{"compound": "MoO₃", "space_group": "P6₃", "system": "under biaxial strain of +2.4% in the (101̄0) plane, other dimensions fixed", "experiment": "unstrained MoO3 (Pnma): highest zone-centre phonon 1000 cm⁻¹ (298 K, b_u Mo-O1 stretch, infrared spectroscopy)", "method": "PBEsol", "remark": "without LO-TO splitting", "highest optical phonon frequency at Γ [cm^-1]": 958}
{"compound": "HfSr₂Se₄", "space_group": "Pbam", "system": "same cell size and shape as Sr₂HfS₄", "method": "PBEsol", "remark": "without LO-TO splitting", "highest optical phonon frequency at Γ [cm^-1]": 235}